When CH3C(a) → CH2C(a) + H(a) on the Si-terminated (110) face of Mo5Si3 is calculated with rev-vdW-DF2 (remark: this method missed its lab check), the transition-state energy relative to the adsorbed reactant is 0.57 eV.

When Al(dmap) adsorbed on Cu(111) (dmap: 1-dimethylamino-2-propoxide) is calculated with optB88-vdW//rev-vdW-DF2 (remark: the same calculation in rev-vdW-DF2 missed its lab check), the formation energy relative to Al(s), CH4(g), H2O(g), NH3(g) and H2(g) is 1.83 eV.

We ran a collision-limit estimate on ωB97M-V//PBE0-D3(BJ) on the gas-phase reaction Ta(NEt)H3 → Ta(NEt)H2 + H (remark: not checked against measurements) and found that its log₁₀ of the upper-bound high-pressure-limit rate coefficient in s⁻¹ at 200 °C is -20.3, its log₁₀ of the upper-bound high-pressure-limit rate coefficient in s⁻¹ at 300 °C is -13.8 and its log₁₀ of the upper-bound high-pressure-limit rate coefficient in s⁻¹ at 400 °C is -9.3.

We ran transition-state theory on HSE06-D3(BJ)//r²SCAN+rVV10 on the reaction N-H* + MoO2Cl2 → N-MoO2Cl* + HCl at a full inhibitor layer of methanesulfonic acid (bound by MeSO3H + NH2* → CH3SO3* + NH3; 3.4 per nm²) on amorphous Si3N4 with 4.3×10¹⁴ cm⁻² NH2 and 4.3×10¹⁴ cm⁻² NH (1.16 nm² periodic slab, gas held at 10 Pa) (remark: not checked against measurements; its edge-sharing tetrahedra may be unusually reactive; one patch of a glass that a learned potential made; the slab has a lower form; with estimated vibrations) and found that its Ea(from adsorbed state, 400 °C) in the Arrhenius rate law is 1.74 eV, its log10[k(400 °C)/s⁻¹] for the adsorbed precursor state reacting is 0.2, its log10 of the reverse rate constant in s⁻¹ at 400 °C is 5.3 and its decadic logarithm of the reaction probability per incident molecule at 400 °C is -10.9.

We ran scalar-relativistic r²SCAN on a two-atom system of uncharged Xe and Ir in free space (lowest electronic state identified) and found that its energy separation of the two lowest-lying electronic configurations found at an internuclear distance of 2.6 Å is 0.04 eV and its energy separation of the two lowest-lying electronic configurations found at an internuclear distance of 2.8 Å is 0.03 eV.

We ran transition-state theory on r²SCAN+rVV10 on (ethylcyclopentadienyl)(pyrrolyl)ruthenium adsorbed on a full inhibitor layer of butanethiol (bound by BuSH → C4H9S* + ½ H2; 5.7 per nm²) on clean (0001) facet of Ru (1.57 nm² periodic slab, gas held at 10 Pa) (remark: not checked against measurements; with estimated vibrations) and found that its log₁₀ of the equilibrium fractional surface coverage of the undissociated molecule at 250 °C, reactions excluded is -10.0.

We ran LDA on Ga-substituted wurtzite Al0.83Sc0.17N (16.7% cation-site substitution) (0 GPa, Al32Sc8Ga8N48 quasirandom supercell, single configuration) and found that its low-frequency dielectric constant for E ⊥ c, clamped cell is 9.25 and its static dielectric constant along c at fixed strain is 11.42.

When Au6 cluster adsorbed on the bare TiN(111) surface with Ti termination (lowest-energy structure found, unreacted with the surface) is calculated with PBEsol (remark: the same calculation in r2SCAN+rVV10 missed its lab check; a larger cell may hold a lower, longer shape; the slab's magnetism may be an artefact), the excess energy per atom relative to the bulk metal is -0.89 eV, the per-atom atomisation energy of the adsorbed cluster into gas-phase atoms, leaving the clean slab is 4.63 eV, the fragmentation energy, N → 4 + 2 atoms, both fragments adsorbed is 0.19 eV and the fragmentation energy, N → 3 + 3 atoms, both fragments adsorbed is 0.17 eV.

We ran RPBE//rev-vdW-DF2 on the reaction Ta(NH2)Cp(CO)* → TaCp(NH)(CO)* + H* on N-terminated ε-TaN(10-11) (remark: this method puts whole depositions too far uphill) and found that its ΔE of reaction with adsorbates at infinite separation is -0.59 eV.

When a single Be atom inserted into an amorphous SiCN:H network with 39 at.% H (charge state 0, ground-state site in each structural model, averaged over models) is calculated with HSE06 on r²SCAN geometries (remark: not checked against measurements; the glass is a bond-switching model), the E_sol (ref. free Be atom) is -3.81 eV.

We ran CCSD(T)//ωB97X-D3(BJ) on the gas-phase abstraction PtCl2(CO)2 + H → PtCl(CO)2 + HCl (remark: the same calculation in ωB97M-V missed its lab check on transition metals' reaction enthalpies; strong spin-orbit coupling is left out) and found that its ΔrH(298 K) is -103.8 kJ mol⁻¹.

We ran PBEsol on tetragonal MoSi2(110)/TiN(111) CSL heterointerface (N-terminated TiN) with interstitial O (one solute atom per 0.71 nm², with TiN strained 0.9% and 0.6% to fit a 4:9 surface-cell match at 0.1° rotation) (remark: the same calculation in r2SCAN missed its lab check; an idealized interface, with no sites tried inside the TiN; the fracture surfaces are metastable) and found that its change in Griffith work of interfacial separation per solute atom (Rice-Wang, negative if embrittling), solute on the MoSi2 fracture surface is -0.72 eV.